## Pb4Zn2Se5Te (space group P-3m1), in the Pb4Cd2Se5Te lattice
HSE12 results
theoretical band gap: 0.48 eV

## monoclinic zirconia (space group P21/c), 15 GPa
PET-OMAD-S (machine-learned potential) results
isotropic average of the lattice thermal conductivity tensor at 300 K: 16.71 W m-1 K-1
average κL at 300 K (isotopically pure): 16.97 W m-1 K-1
expt.: ZrO2 (monoclinic, P21/c) at ambient pressure: thermal conductivity 7.1 W/(m K) (ceramic, 298 K)

## alpha-antimony telluride, sheared by +1.2% between the [11-20] and [0001] axes
r²SCAN+D3(BJ) results
ΔE vs. the undeformed cell: 0.306 meV per atom
τ_shear: 0.250 GPa

## Pb4CdS4Se (space group R3m)
HSE results
minimum optical phonon frequency ω_min at the Γ point (imaginary modes negative): 31.11 cm⁻¹